Simulation summary

YPtAu2 (I-4m2), neutral Pt interstitial, 36-atom cell / DFT-LDA / near-Fermi-level density of states (DOS, window half-width ≈ 0.4 eV): 0.369 states/eV per atom
Pt$_2$Ta$_5$Ti (P$\bar{4}$m2, No. 115) / DFT-LDA / formation enthalpy: -0.51 eV/atom
(010) ZnBe$_2$Te$_3$ surface (Cc, No. 9), d$_{slab}$ = 18.3 Å / HISS+SOC / calculated direct gap E$_g$,dir: 2.877 eV
tribarium tungstate (Ba$_3$WO$_6$) (P2$_1$/c, No. 14), N-for-O substitution (N$_{\mathrm{O}}$) (site 1 of 3), with 8.33% nitrogen / HSE06 hybrid DFT / calculated max. energy gap near E$_F$: 2.483 eV / calculated HOMO-LUMO gap: 2.483 eV / net spin magnetic moment per cell: 1 μB / largest atomic spin magnetic moment: 0.680 μB